First-principles data

We ran SevenNet-0 (machine-learned potential) on Ga₂Al₂NP₃ [P3m1] and found that its bulk modulus B0 is 90 GPa. We ran WC on SrCd2N2 [P-3m1] and found that its bulk modulus B0 is 102 GPa. We ran GGA-PBEsol on ZrMn₆GaSi₅ [P6̄m2] and found that its bulk modulus B0 is 170 GPa. We ran GGA-PBEsol on Ti₄C₃ [R3̄m] and found that its bulk modulus B0 is 184 GPa. When ZrCu₄Al₈ [I4/mmm] is calculated with rVV10, the bulk modulus B0 is 111 GPa. When Mn₂Fe₄PtNi₅ [Pmm2] is calculated with PET-OMat-S (machine-learned potential), the bulk modulus B0 is 112 GPa. We ran r²SCAN on Cd₂Be₄Se₃Te₃ [P3m1] and found that its bulk modulus B0 is 57 GPa. When Y2NiZn3 [Pmm2] is calculated with MACE-MPA-0 (machine-learned potential), the bulk modulus B0 is 61 GPa. When Zn6SSeTe4 [Cm] is calculated with Stillinger-Weber (force field), the bulk modulus B0 is 43 GPa. When MoCo2IrSi5 [Cm] is calculated with MACE-MPA-0 (machine-learned potential), the bulk modulus B0 is 173 GPa. When ScInPo2 [P-3m1] is calculated with WC, the bulk modulus B0 is 36 GPa. When TiTa₂Ge₂ [P4/mbm] is calculated with PET-OMAD-S (machine-learned potential), the bulk modulus B0 is 172 GPa. When InSbS₂ [P4/mmm] is calculated with GGA-PBEsol, the bulk modulus B0 is 67 GPa. When La3Ga [P4/mmm] is calculated with r²SCAN, the bulk modulus B0 is 28 GPa. When BaSrTl₄Se₄ [P2/m] is calculated with rVV10, the bulk modulus B0 is 28 GPa. When Mg₂CuAlS₄ [I4̄2m] (lattice parameters set to Mg₂CuAlSe₄ values) is calculated with r²SCAN, the bulk modulus B0 is 33 GPa.